WC predicts that MAX-phase V2CGe (+1.12% shear strain between [1-100] and [11-20]) has a DOS within ~0.2 eV of EF of 0.645 states/eV per atom. DSH predicts that Li3VS3Se (R3m) has a calculated lowest direct band-gap energy E_dir of 5.029 eV. r2SCAN meta-GGA predicts that Sc2S2O6ClF (Pm) (on the lattice of Sc2Se2O6ClF) has a low-frequency dielectric constant of 9.2. TASK predicts that AgAuGa2Se4 (I-4) has a calculated bandgap energy of 0.77 eV. rVV10 predicts that HfSn4S6Se4 (P3m1) (+1.5% biaxial strain in the (0001) plane, other dimensions held) (remark: without LO-TO splitting) has a highest Γ-point phonon frequency of 309 cm⁻¹. DFT (PBEsol) predicts that KLi2Cu3P2 (R-3m) has an elastic constant C44 of 39.23 GPa, a Poisson's ratio (Voigt–Reuss–Hill average) of 0.254, a longitudinal wave speed cL in a polycrystal of 4.513 km s⁻¹, a transverse acoustic velocity vT in polycrystalline form of 2.592 km s⁻¹ and an elastic-constant Debye temperature TD of 333.4 K. HSE06 hybrid DFT gives In5N4P (R3m) (at 10 GPa) a DOS within ~0.2 eV of EF of 0.057 states/eV per atom. DFT (PBEsol) predicts that V3CuAg (Cmcm) has an incompressibility of 174 GPa. HSE06 hybrid DFT gives Sr2InSbO6 (C2/m) a formation energy per atom of -2.21 eV per atom. DFT-LDA predicts that AgZrZn2 (Amm2) (on the lattice of MgZrZn2) has a DOS within ~0.2 eV of EF of 0.584 states/eV per atom and a ⟨vF⟩ of 3.959 10⁵ m/s. PET-OMat-S (machine-learned potential) gives Cu2MgGeSSe3 (Cm) (at 2 GPa) a mean atomic volume of 21.6 Å3/atom. GFN1-xTB (tight binding) predicts that zinc-blende SiGe (F-43m) (at 6 GPa) has a mean atomic volume of 21.7 Å3/atom. r2SCAN0 gives 2H delafossite silver aluminate (+2% biaxial strain in the (0001) plane, other dimensions held) a calculated lowest direct band-gap energy E_dir of 5.181 eV. PET-MAD-S 1.6 (machine-learned potential) gives MgCd3SeTe3 (Pmm2) (+2% uniaxial strain along [010]) an E_strain of 1.436 meV/atom and a uniaxial stress (+ tensile, − compressive) of 0.708 GPa. evGW0@r2SCAN predicts that Sr2AsI (R-3m) (+3% uniaxial strain along [1-100]) has a calculated lowest direct band-gap energy E_dir of 2.773 eV. DFT (PBEsol) gives BeZnTe2 (P3m1) (-2.25% biaxial strain in the (0001) plane) an E_strain of 10.02 meV/atom and a mean in-plane normal stress in the tension-positive convention of -2.897 GPa.